DFT results

crystal, space group, method, result
As1 Ge3 S2 Y6, "C2/m, No. 12", DFT-r2SCAN, bulk modulus 76 GPa
Sc2Ir5InSi2, P4/mbm, DFT-r2SCAN, shear modulus 106 GPa; Young's modulus 273 GPa; Poisson ratio 0.28; density 12.9 g/cm³; hydrostatic bulk modulus 209 GPa; universal anisotropy index 0.05
Br6 Cs2 Rh1 Tl1, "Fm-3m, No. 225", r2SCAN+rVV10, distance to the next valence band 0.00 eV
Ca2 Ge1 Pd1, "P21/m, No. 11", DFT-r2SCAN, states at the Fermi level 0.25 per eV per atom
Pd1 Sr1 Te3 Zr1, "P21/m, No. 11", r2SCAN+rVV10, "electrons per atom (filled shells, Te 5p) 4.7; band centre from the Fermi level (filled shells, Te 5p) -3.36 eV"
O12 Pd1 Pu3 Rb2, "R-3, No. 148", r2SCAN+U, mean Bader charge (Rb) 0.93 e; mean Bader charge (Pd) 1.60 e; mean Bader charge (Pu) 2.70 e; mean Bader charge (O) -0.96 e
alpha-NaMnO2, -, r2SCAN+U, elastic constant (C44) 64.6 GPa; elastic constant (C55) 60.7 GPa; elastic constant (C66) 72.0 GPa; elastic constant (C15) 16.7 GPa; elastic constant (C25) 12.4 GPa; elastic constant (C35) 17.4 GPa
C13H21NaO4, P1, r2SCAN+rVV10, bulk modulus 12 GPa
Pd5 Pt4 Rh1, "C2/m, No. 12", DFT-r2SCAN, calculated band gap 0.0 eV
PdSi3As2, P1, DFT-r2SCAN, states at the Fermi level per eV per atom of its element (Pd 4d) 0.006; states at the Fermi level per eV per atom of its element (Si 3p) 0.014; states at the Fermi level per eV per atom of its element (As 4s) 0.002; states at the Fermi level per eV per atom of its element (As 4p) 0.015
Mo3 W1, "Pm-3n, No. 223", DFT-r2SCAN, states at the Fermi level 0.45 per eV per atom
Ca1 Lu2 O4, "Pnma, No. 62", DFT-r2SCAN, mean Bader charge (Ca) 1.58 e; mean Bader charge (Lu) 2.15 e; mean Bader charge (O) -1.47 e